Compound  System  Functional  Remark  Result
gas-phase ligand-exchange intermediate (reactants NbI5 + Al(CH3)3, products Nb(CH3)I4 + Al(CH3)2I)  singlet state, old and new bonds both present  ωB97X-D3(BJ)  -  entropy at 298 K and 1 bar relative to the separated reactants -197.0 J/(mol K); Nb-H distance (additional bond between the two reactants) 2.27 Å; Nb-H Mayer bond order (additional bond between the two reactants) 0.14; total Hirshfeld charge on the first reactant's atoms 0.12 e
the reactant complex of the gas-phase ligand exchange SiH(N(CH3)2)3 + Al(CH3)3 → Si(CH3)(N(CH3)2)3 + AlH(CH3)2  singlet  ωB97X-D3(BJ)  -  entropy at 298 K and 1 bar relative to the separated reactants -213.2 J/(mol K); N-Al distance (additional bond between the two reactants) 2.10 Å; N-Al Mayer bond order (additional bond between the two reactants) 0.41; total Hirshfeld charge on the first reactant's atoms 0.32 e
the reactant complex of the gas-phase reaction Ru(C6H6) + C6H5OH → RuH(OC6H5)(C6H6)  triplet; second reactant: a molecular model of a phenolic hydroxyl; surface modeled: an oxidised carbon mask, or a resist  ωB97X-D3(BJ) (ωB97X-V for some structures)  -  entropy at 298 K and 1 bar relative to the separated reactants -150.6 J/(mol K)
product complex of the gas-phase reaction Si(CH3)2(N(CH3)2)2 + B(OH)(OSiH3)2 → Si(CH3)2(N(CH3)2)(OB(OSiH3)2) + HN(CH3)2  singlet; second reactant: a molecular model of boron's hydroxyl; surface modeled: silica  ωB97X-D3(BJ)  -  entropy at 298 K and 1 bar relative to the separated reactants -212.7 J/(mol K); N-B distance (additional bond between the two reactants) 1.67 Å; N-B Mayer bond order (additional bond between the two reactants) 0.76; total Hirshfeld charge on the first reactant's atoms 0.45 e
the reactant complex of the gas-phase insertion MoCl5 + SiF2 → Mo(SiClF2)Cl4  doublet  ωB97X-D3(BJ)  -  entropy at 298 K and 1 bar relative to the separated reactants -166.7 J/(mol K); Mo-F distance (additional bond between the two reactants) 2.23 Å; Mo-F Mayer bond order (additional bond between the two reactants) 0.26; total Hirshfeld charge on the first reactant's atoms 0.11 e; net spin population on the first reactant's atoms 0.98
reactant complex of the gas-phase ligand exchange MoO2Cl2 + Al(N(CH3)2)3 → MoO2(N(CH3)2)Cl + Al(N(CH3)2)2Cl  spin singlet  ωB97X-D3(BJ)  -  entropy at 298 K and 1 bar relative to the separated reactants -196.1 J/(mol K); O-Al distance (additional bond between the two reactants) 1.86 Å; O-Al Mayer bond order (additional bond between the two reactants) 0.64; total Hirshfeld charge on the first reactant's atoms -0.07 e
gas-phase ligand-exchange intermediate (reactants ScBr3 + Zn(C2H5)2, products Sc(C2H5)Br2 + Zn(C2H5)Br)  2S+1 = 1, bonds present: old and new, off-path structure  ωB97X-D3(BJ)  -  entropy at 298 K and 1 bar relative to the separated reactants -185.3 J/(mol K); Sc-Zn distance (additional bond between the two reactants) 2.74 Å; Sc-Zn Mayer bond order (additional bond between the two reactants) 0.12; Sc-C distance (additional bond between the two reactants) 2.67 Å; Sc-C Mayer bond order (additional bond between the two reactants) 0.17; Br-Zn distance (additional bond between the two reactants) 2.75 Å
intermediate of the gas-phase ligand exchange Ru(dmpd)2 + Al(CH3)3 → Ru(dmpd)(CH3) + Al(dmpd)(CH3)2  singlet, with both the old and the new bonds; dmpd: 2,4-dimethylpentadienyl  ωB97X-D3(BJ)  -  entropy at 298 K and 1 bar relative to the separated reactants -197.1 J/(mol K); Ru-Al distance (additional bond between the two reactants) 2.51 Å; Ru-Al Mayer bond order (additional bond between the two reactants) 0.35; total Hirshfeld charge on the first reactant's atoms 0.18 e
reactant complex of the gas-phase ligand exchange AlH(CH3)2 + SiH3N(CH3)2 → AlH(N(CH3)2)(CH3) + SiH3CH3  spin singlet  ωB97X-D3(BJ)  -  entropy at 298 K and 1 bar relative to the separated reactants -196.7 J/(mol K); total Hirshfeld charge on the first reactant's atoms -0.29 e
the reactant complex of the gas-phase abstraction Ru(EtCp)2 + H → Ru(cyclo[C(CH2CH2)CHCHCHCH])(EtCp) + H2  doublet  ωB97X-D3(BJ)  -  entropy at 298 K and 1 bar relative to the separated reactants -60.6 J/(mol K); total Hirshfeld charge on the first reactant's atoms -0.02 e; net spin population on the first reactant's atoms 0.03
product complex of the gas-phase protolysis Rh(cod)Cp + HI → Rh(cod)I + CpH  singlet; cod: 1,5-cyclooctadiene  ωB97X-D3(BJ)  -  entropy at 298 K and 1 bar relative to the separated reactants -162.1 J/(mol K); total Hirshfeld charge on the first reactant's atoms 0.30 e
entrance-channel complex of the gas-phase TaI5 + AlCl3 → TaClI4 + AlCl2I exchange reaction  spin singlet  ωB97X-D3(BJ)  -  entropy at 298 K and 1 bar relative to the separated reactants -159.0 J/(mol K); total Hirshfeld charge on the first reactant's atoms 0.39 e
product complex of the gas-phase protolysis Nb((CH3)3CN)(N(CH3)2)3 + HCl → Nb((CH3)3CN)(N(CH3)2)2Cl + HN(CH3)2  spin singlet  ωB97X-D3(BJ)  -  entropy at 298 K and 1 bar relative to the separated reactants -151.8 J/(mol K); total Hirshfeld charge on the first reactant's atoms 0.21 e
the product complex of the gas-phase abstraction TiBr4 + CH3 → TiBr3 + CH3Br  doublet  ωB97X-D3(BJ)  -  entropy at 298 K and 1 bar relative to the separated reactants -110.3 J/(mol K); total Hirshfeld charge on the first reactant's atoms -0.16 e; net spin population on the first reactant's atoms 0.99
gas-phase ligand-exchange intermediate (reactants CuCl + Al(C2H5)3, products Cu(C2H5) + Al(C2H5)2Cl)  singlet state, old and new bonds both present  ωB97X-D3(BJ)  -  entropy at 298 K and 1 bar relative to the separated reactants -163.1 J/(mol K); Cu-Al distance (additional bond between the two reactants) 2.36 Å; Cu-Al Mayer bond order (additional bond between the two reactants) 0.24; total Hirshfeld charge on the first reactant's atoms 0.16 e
reactant complex of the gas-phase reaction Ru(C6H6)(chd) + Si(O)(OSiH3)3 → Ru(cyclo[CH2CHCHCHCHCH])(C6H6) + Si(OH)(OSiH3)3  doublet; second reactant: a molecular model of a non-bridging oxygen, which is an Si-O radical; surface modeled: silica; chd: 1,3-cyclohexadiene  ωB97X-D3(BJ)  -  entropy at 298 K and 1 bar relative to the separated reactants -201.6 J/(mol K); Ru-O distance (additional bond between the two reactants) 2.00 Å; Ru-O Mayer bond order (additional bond between the two reactants) 0.46; total Hirshfeld charge on the first reactant's atoms 0.47 e; net spin population on the first reactant's atoms 0.96
intermediate in the addition MoO2Cl2(g) + BH3(g) → MoH(O)(BH2O)Cl2(g)  singlet state, old and new bonds both present  ωB97X-D3(BJ)  -  entropy at 298 K and 1 bar relative to the separated reactants -145.6 J/(mol K); Mo-B distance (additional bond between the two reactants) 2.39 Å; Mo-B Mayer bond order (additional bond between the two reactants) 0.28; total Hirshfeld charge on the first reactant's atoms 0.09 e
encounter complex of MoF6 and (CH3)3CNH2 in the gas-phase protolysis yielding Mo((CH3)3CNH)F5 and HF  spin singlet  ωB97X-D3(BJ)  -  entropy at 298 K and 1 bar relative to the separated reactants -175.5 J/(mol K); total Hirshfeld charge on the first reactant's atoms -0.26 e
reactant complex of the gas-phase reaction Ru(C2H5)Cp(CO) + cyclo[NHSiH2NHSiH2] → RuH(cyclo[NSiH2NHSiH2])(C2H5)Cp(CO)  singlet; second reactant: a molecular model of a silazane ring of two Si; surface modeled: silicon nitride  ωB97X-D3(BJ)  a structure keeps a stray imaginary mode  entropy at 298 K and 1 bar relative to the separated reactants -178.5 J/(mol K)
post-reactive complex for TaBr5 + Al(CH3)3 → Ta(CH3)Br4 + Al(CH3)2Br (ligand exchange, gas phase)  spin singlet  ωB97X-D3(BJ)  -  entropy at 298 K and 1 bar relative to the separated reactants -164.4 J/(mol K); Br-Al distance (additional bond between the two reactants) 2.45 Å; Br-Al Mayer bond order (additional bond between the two reactants) 0.57; total Hirshfeld charge on the first reactant's atoms 0.07 e
post-reactive complex for AlH(CH3)2 + Zn(C2H5)2 → Al(C2H5)(CH3)2 + ZnH(C2H5) (ligand exchange, gas phase)  spin singlet  ωB97X-D3(BJ)  -  entropy at 298 K and 1 bar relative to the separated reactants -180.0 J/(mol K); Al-Zn distance (additional bond between the two reactants) 2.52 Å; Al-Zn Mayer bond order (additional bond between the two reactants) 0.20; C-Zn distance (additional bond between the two reactants) 2.25 Å; C-Zn Mayer bond order (additional bond between the two reactants) 0.41; total Hirshfeld charge on the first reactant's atoms -0.04 e
pre-reactive complex in the gas-phase reaction of MoO2Br2 with SiF(OH)(OSiH3)2 to give MoO(OSiF(OSiH3)2)(OH)Br2  singlet; second reactant: a molecular model of a silanol beside a fluoride; surface modeled: silica  ωB97X-D3(BJ)  -  entropy at 298 K and 1 bar relative to the separated reactants -192.6 J/(mol K); total Hirshfeld charge on the first reactant's atoms 0.00 e
the reactant complex of the gas-phase reaction MoOCl4 + Si(OCH3)(OSiH3)3 → MoO(CH3O)Cl3 + SiCl(OSiH3)3  singlet; second reactant: a molecular model of a methoxy group; surface modeled: silica  ωB97X-D3(BJ)  -  entropy at 298 K and 1 bar relative to the separated reactants -214.6 J/(mol K); total Hirshfeld charge on the first reactant's atoms 0.05 e
post-reactive complex for Co(CH2CHCH2)(CO)3 + AlH3 → CoH(CO)3 + AlH2(CH2CHCH2) (ligand exchange, gas phase)  spin singlet  ωB97X-D3(BJ)  -  entropy at 298 K and 1 bar relative to the separated reactants -127.4 J/(mol K); Co-Al distance (additional bond between the two reactants) 2.39 Å; Co-Al Mayer bond order (additional bond between the two reactants) 0.51; Co-H distance (additional bond between the two reactants) 1.60 Å; Co-H Mayer bond order (additional bond between the two reactants) 0.42; total Hirshfeld charge on the first reactant's atoms -0.12 e